cubic germanium (Ge) [Fd3̄m, no. 227], uniaxial tension along [111] superimposed on a constant hydrostatic tensile stress of 2 GPa, other stress components relaxed, stress and strain relative to the hydrostatic state by r2SCAN → tensile Cauchy stress σ at a strain of 1% 1.40 GPa, tensile Cauchy stress σ at a strain of 2.5% 3.31 GPa, tensile Cauchy stress σ at a strain of 5% 6.16 GPa, tensile Cauchy stress σ at a strain of 7.5% 8.56 GPa, tensile Cauchy stress σ at a strain of 10% 10.3 GPa, tensile Cauchy stress σ at a strain of 12.5% 11.6 GPa
cubic copper (Cu) [Fm3̄m, no. 225], tensile loading in the [100] direction, uniaxial stress state by RPBE (remark: past the first instability in r2SCAN) → tensile Cauchy stress σ at a strain of 40% 21.4 GPa, tensile Cauchy stress σ at a strain of 42.5% 21.0 GPa
AlN [P63mc], ordered alloy with Fe on 1 of 8 Al sites, wurtzite structure, neutral Al7FeN8 cell of symmetry P3m1, in tension along [0001], other stresses relaxed by RPBE → tensile Cauchy stress σ at a strain of 1% 2.93 GPa, tensile Cauchy stress σ at a strain of 2.5% 7.43 GPa, tensile Cauchy stress σ at a strain of 5% 14.9 GPa, tensile Cauchy stress σ at a strain of 7.5% 21.9 GPa, tensile Cauchy stress σ at a strain of 10% 27.9 GPa, tensile Cauchy stress σ at a strain of 12.5% 32.4 GPa
silicon (Si) [Fd3̄m, no. 227], ordered alloy with B substituting for 1 of 8 Si atoms, neutral Si₇B supercell, space group P4̄3m, uniaxial tension along [111], all other stress components relaxed by PBEsol → tensile Cauchy stress σ at a strain of 1% 1.30 GPa, tensile Cauchy stress σ at a strain of 2.5% 3.29 GPa, tensile Cauchy stress σ at a strain of 5% 6.45 GPa, tensile Cauchy stress σ at a strain of 7.5% 10.5 GPa, tensile Cauchy stress σ at a strain of 10% 14.4 GPa, tensile Cauchy stress σ at a strain of 12.5% 17.9 GPa
MoS2 [P63/mmc], 2H polytype, in tension along [2-1-10], other stresses relaxed by optB88-vdW (remark: the structure may change to another form before the highest stress) → tensile Cauchy stress σ at a strain of 25% 16.2 GPa
TiN [Fm-3m], in uniaxial strain normal to (111), lateral lattice held by PBEsol (remark: past the first instability in r2SCAN) → tensile Cauchy stress σ at a strain of 15% 60.1 GPa, tensile Cauchy stress σ at a strain of 18% 68.2 GPa, tensile Cauchy stress σ at a strain of 21% 75.3 GPa, tensile Cauchy stress σ at a strain of 24% 81.3 GPa, tensile Cauchy stress σ at a strain of 27% 86.5 GPa, tensile Cauchy stress σ at a strain of 30% 90.9 GPa
gallium arsenide (GaAs) [F4̄3m, no. 216], ordered alloy with Al substituting for 1 of 4 Ga atoms, neutral Ga₃AlAs₄ supercell, space group P4̄3m, uniaxial tension along [111], all other stress components relaxed by RPBE → tensile Cauchy stress σ at a strain of 14.2% 9.94 GPa, tensile Cauchy stress σ at a strain of 15% 9.92 GPa, tensile Cauchy stress σ at a strain of 16.2% 9.66 GPa, tensile Cauchy stress σ at a strain of 17.5% 8.74 GPa
cubic indium antimonide (InSb) [F4̄3m, no. 216], tensile loading in the [110] direction, uniaxial stress state by RPBE → tensile Cauchy stress σ at a strain of 15% 4.99 GPa, tensile Cauchy stress σ at a strain of 17.5% 5.39 GPa, tensile Cauchy stress σ at a strain of 20% 5.66 GPa, tensile Cauchy stress σ at a strain of 22.5% 5.85 GPa, tensile Cauchy stress σ at a strain of 25% 5.89 GPa, tensile Cauchy stress σ at a strain of 27.5% 5.78 GPa
cubic cobalt disilicide (CoSi₂) [Fm3̄m, no. 225], CaF2 prototype, tensile axis ∥ [100], all other σij = 0 by RPBE → tensile Cauchy stress σ at a strain of 1% 1.11 GPa, tensile Cauchy stress σ at a strain of 2.5% 2.62 GPa, tensile Cauchy stress σ at a strain of 5% 4.90 GPa, tensile Cauchy stress σ at a strain of 7.5% 7.03 GPa, tensile Cauchy stress σ at a strain of 10% 8.98 GPa, tensile Cauchy stress σ at a strain of 12.5% 10.8 GPa
InP [F-43m], in tension along [111], other stresses relaxed by RPBE → tensile Cauchy stress σ at a strain of 15% 9.29 GPa, tensile Cauchy stress σ at a strain of 16.2% 9.16 GPa, tensile Cauchy stress σ at a strain of 17.5% 8.83 GPa
rhombohedral aluminum oxide (Al₂O₃) [R3̄c, no. 167], corundum phase, under uniaxial tensile stress in the [0001] direction by r2SCAN (remark: past the first instability in r2SCAN) → tensile Cauchy stress σ at a strain of 15% 60.3 GPa, tensile Cauchy stress σ at a strain of 17.5% 66.0 GPa, tensile Cauchy stress σ at a strain of 20% 67.3 GPa, tensile Cauchy stress σ at a strain of 21.2% 66.7 GPa, tensile Cauchy stress σ at a strain of 22.5% 62.9 GPa
cubic molybdenum (Mo) [Im3̄m, no. 229], relaxed [111] tensile loading at a fixed hydrostatic pressure of 8 GPa, with the pressurized crystal as the stress and strain reference by RPBE → tensile Cauchy stress σ at a strain of 15% 26.2 GPa, tensile Cauchy stress σ at a strain of 17.5% 28.8 GPa, tensile Cauchy stress σ at a strain of 20% 31.1 GPa, tensile Cauchy stress σ at a strain of 22.5% 32.4 GPa, tensile Cauchy stress σ at a strain of 25% 32.0 GPa, tensile Cauchy stress σ at a strain of 27.5% 31.3 GPa
RuAl [Pm-3m], in tension along [221], other stresses relaxed by RPBE → tensile Cauchy stress σ at a strain of 1% 2.74 GPa, tensile Cauchy stress σ at a strain of 2.5% 6.48 GPa, tensile Cauchy stress σ at a strain of 5% 11.8 GPa, tensile Cauchy stress σ at a strain of 7.5% 15.9 GPa, tensile Cauchy stress σ at a strain of 10% 18.9 GPa, tensile Cauchy stress σ at a strain of 12.5% 21.1 GPa
hexagonal silicon nitride (Si₃N₄) [P6₃/m, no. 176], isostructural with β-Si₃N₄, [21̄1̄3] tensile strain under uniaxial stress conditions by PBEsol → tensile Cauchy stress σ at a strain of 1% 2.84 GPa, tensile Cauchy stress σ at a strain of 2.5% 7.10 GPa, tensile Cauchy stress σ at a strain of 5% 14.1 GPa, tensile Cauchy stress σ at a strain of 7.5% 20.9 GPa, tensile Cauchy stress σ at a strain of 10% 27.2 GPa, tensile Cauchy stress σ at a strain of 12.5% 32.8 GPa
cubic nickel monoaluminide (NiAl) [Pm3̄m, no. 221], relaxed [111] tensile loading at a fixed hydrostatic pressure of 8 GPa, with the pressurized crystal as the stress and strain reference by RPBE → tensile Cauchy stress σ at a strain of 1% 2.98 GPa, tensile Cauchy stress σ at a strain of 2.5% 6.94 GPa, tensile Cauchy stress σ at a strain of 5% 12.5 GPa, tensile Cauchy stress σ at a strain of 7.5% 16.8 GPa, tensile Cauchy stress σ at a strain of 10% 20.0 GPa, tensile Cauchy stress σ at a strain of 12.5% 22.1 GPa
cubic iron (Fe) [Im3̄m, no. 229], tensile loading in the [111] direction, uniaxial stress state by PBEsol (remark: functionals differ widely for this metal) → tensile Cauchy stress σ at a strain of 15% 25.1 GPa, tensile Cauchy stress σ at a strain of 17.5% 27.6 GPa, tensile Cauchy stress σ at a strain of 20% 29.6 GPa, tensile Cauchy stress σ at a strain of 22.5% 31.1 GPa
SiO2 [P3121], α-quartz structure, in tension along [10-10], other stresses relaxed by r2SCAN → tensile Cauchy stress σ at a strain of 12.5% 14.1 GPa, tensile Cauchy stress σ at a strain of 15% 18.6 GPa, tensile Cauchy stress σ at a strain of 17.5% 23.4 GPa, tensile Cauchy stress σ at a strain of 20% 28.3 GPa, tensile Cauchy stress σ at a strain of 22.5% 33.2 GPa, tensile Cauchy stress σ at a strain of 25% 38.3 GPa
Ta [Im-3m], under a constant hydrostatic pressure of 8 GPa, in tension along [111], other stresses relaxed, stress and strain counted from the hydrostatic state by RPBE (remark: past the first instability in r2SCAN) → tensile Cauchy stress σ at a strain of 22.5% 25.8 GPa, tensile Cauchy stress σ at a strain of 25% 27.7 GPa, tensile Cauchy stress σ at a strain of 27.5% 29.3 GPa, tensile Cauchy stress σ at a strain of 30% 30.6 GPa, tensile Cauchy stress σ at a strain of 32.5% 31.3 GPa, tensile Cauchy stress σ at a strain of 35% 31.6 GPa
C [Fd-3m], in tension along [211], other stresses relaxed by PBEsol → tensile Cauchy stress σ at a strain of 1% 11.3 GPa, tensile Cauchy stress σ at a strain of 2.5% 27.2 GPa, tensile Cauchy stress σ at a strain of 5% 50.5 GPa, tensile Cauchy stress σ at a strain of 7.5% 69.7 GPa, tensile Cauchy stress σ at a strain of 10% 84.5 GPa, tensile Cauchy stress σ at a strain of 12.5% 94.2 GPa
cubic aluminum (Al) [Fm3̄m, no. 225], tensile loading in the [100] direction, uniaxial stress state by PBEsol (remark: past the first instability in r2SCAN) → tensile Cauchy stress σ at a strain of 20% 10.8 GPa, tensile Cauchy stress σ at a strain of 22.5% 11.6 GPa, tensile Cauchy stress σ at a strain of 25% 12.3 GPa, tensile Cauchy stress σ at a strain of 27.5% 12.8 GPa, tensile Cauchy stress σ at a strain of 30% 13.1 GPa, tensile Cauchy stress σ at a strain of 32.5% 13.3 GPa
cubic tungsten (W) [Im3̄m, no. 229], under uniaxial strain perpendicular to (110), in-plane lattice parameters fixed by PBEsol → tensile Cauchy stress σ at a strain of 1.2% 6.14 GPa, tensile Cauchy stress σ at a strain of 3% 14.5 GPa, tensile Cauchy stress σ at a strain of 6% 26.4 GPa, tensile Cauchy stress σ at a strain of 9% 35.7 GPa, tensile Cauchy stress σ at a strain of 12% 42.5 GPa, tensile Cauchy stress σ at a strain of 15% 47.1 GPa
cubic cerium dioxide (CeO₂) [Fm3̄m, no. 225], CaF2 prototype, tensile axis ∥ [111], all other σij = 0 by PBEsol → tensile Cauchy stress σ at a strain of 1% 1.56 GPa, tensile Cauchy stress σ at a strain of 2.5% 3.75 GPa, tensile Cauchy stress σ at a strain of 5% 6.81 GPa, tensile Cauchy stress σ at a strain of 7.5% 9.17 GPa, tensile Cauchy stress σ at a strain of 10% 10.7 GPa, tensile Cauchy stress σ at a strain of 12.5% 11.7 GPa
orthorhombic titanium disilicide (TiSi₂) [Fddd, no. 70], C54 phase with b < a < c, strained uniaxially along the (100) normal, no lateral cell relaxation by r2SCAN → tensile Cauchy stress σ at a strain of 12% 20.7 GPa, tensile Cauchy stress σ at a strain of 15% 12.6 GPa
cubic STO (SrTiO₃) [Pm3̄m, no. 221], cubic perovskite structure, in tension along [111], other stresses relaxed by RPBE (remark: in r2SCAN the structure is unstable, or nearly so, even before it's strained) → tensile Cauchy stress σ at a strain of 1% 2.54 GPa, tensile Cauchy stress σ at a strain of 2.5% 6.18 GPa, tensile Cauchy stress σ at a strain of 5% 11.9 GPa, tensile Cauchy stress σ at a strain of 7.5% 17.0 GPa, tensile Cauchy stress σ at a strain of 10% 21.8 GPa, tensile Cauchy stress σ at a strain of 12.5% 26.0 GPa
cubic iridium (Ir) [Fm3̄m, no. 225], tensile loading in the [221] direction, uniaxial stress state by PBEsol (remark: past the first instability in r2SCAN) → tensile Cauchy stress σ at a strain of 7.5% 33.4 GPa, tensile Cauchy stress σ at a strain of 8.8% 35.4 GPa, tensile Cauchy stress σ at a strain of 10% 36.6 GPa, tensile Cauchy stress σ at a strain of 10.6% 36.7 GPa, tensile Cauchy stress σ at a strain of 11.2% 36.6 GPa, tensile Cauchy stress σ at a strain of 11.9% 35.8 GPa
rhombohedral lithium niobate (LiNbO₃) [R3c, no. 161], LiNbO₃ structure, under uniaxial tensile stress along [21̄1̄3] by RPBE → tensile Cauchy stress σ at a strain of 1% 1.13 GPa, tensile Cauchy stress σ at a strain of 2.5% 2.56 GPa, tensile Cauchy stress σ at a strain of 3.8% 3.51 GPa, tensile Cauchy stress σ at a strain of 4.4% 3.84 GPa, tensile Cauchy stress σ at a strain of 5% 4.08 GPa, tensile Cauchy stress σ at a strain of 5.5% 4.14 GPa
cubic aluminum arsenide (AlAs) [F4̄3m, no. 216], tensile loading in the [111] direction, uniaxial stress state by PBEsol → tensile Cauchy stress σ at a strain of 1% 1.25 GPa, tensile Cauchy stress σ at a strain of 2.5% 3.10 GPa, tensile Cauchy stress σ at a strain of 5% 6.03 GPa, tensile Cauchy stress σ at a strain of 7.5% 8.73 GPa, tensile Cauchy stress σ at a strain of 10% 11.0 GPa, tensile Cauchy stress σ at a strain of 12.5% 12.9 GPa
cubic tantalum nitride (TaN) [Fm3̄m, no. 225], tensile loading in the [111] direction, uniaxial stress state by RPBE (remark: in r2SCAN the structure is unstable, or nearly so, even before it's strained) → tensile Cauchy stress σ at a strain of 45% 89.8 GPa, tensile Cauchy stress σ at a strain of 47.5% 91.1 GPa, tensile Cauchy stress σ at a strain of 50% 91.7 GPa, tensile Cauchy stress σ at a strain of 52.5% 91.4 GPa, tensile Cauchy stress σ at a strain of 55% 90.7 GPa, tensile Cauchy stress σ at a strain of 57.5% 89.4 GPa
GaN [P63mc], wurtzite structure, in uniaxial strain normal to (11-20), lateral lattice held by r2SCAN → tensile Cauchy stress σ at a strain of 1.2% 4.15 GPa, tensile Cauchy stress σ at a strain of 3% 10.1 GPa, tensile Cauchy stress σ at a strain of 6% 18.8 GPa, tensile Cauchy stress σ at a strain of 9% 25.8 GPa, tensile Cauchy stress σ at a strain of 12% 31.5 GPa, tensile Cauchy stress σ at a strain of 15% 35.9 GPa
orthorhombic nickel monosilicide (NiSi) [Pnma, no. 62], MnP-type phase, cell edges b < a < c, stretched along [110] with zero transverse and shear stresses by RPBE (remark: not well converged with the k-mesh, so an early peak may not be real) → tensile Cauchy stress σ at a strain of 8.1% 13.0 GPa, tensile Cauchy stress σ at a strain of 8.8% 13.5 GPa, tensile Cauchy stress σ at a strain of 10% 14.5 GPa, tensile Cauchy stress σ at a strain of 11.2% 15.7 GPa, tensile Cauchy stress σ at a strain of 12.5% 16.5 GPa, tensile Cauchy stress σ at a strain of 15% 17.3 GPa
rhombohedral lithium tantalate (LiTaO₃) [R3c, no. 161], LiNbO₃ structure, strained along the (101̄0) normal, in-plane lattice vectors fixed by r2SCAN → tensile Cauchy stress σ at a strain of 1.2% 2.80 GPa, tensile Cauchy stress σ at a strain of 3% 6.45 GPa, tensile Cauchy stress σ at a strain of 6% 11.1 GPa, tensile Cauchy stress σ at a strain of 7.5% 12.7 GPa, tensile Cauchy stress σ at a strain of 8.1% 13.0 GPa, tensile Cauchy stress σ at a strain of 8.6% 13.1 GPa
cubic ruthenium monosilicide (RuSi) [Pm3̄m, no. 221], tensile loading in the [100] direction, uniaxial stress state by PBEsol (remark: past the first instability in r2SCAN) → tensile Cauchy stress σ at a strain of 8.8% 27.5 GPa, tensile Cauchy stress σ at a strain of 10% 27.7 GPa, tensile Cauchy stress σ at a strain of 12.5% 26.9 GPa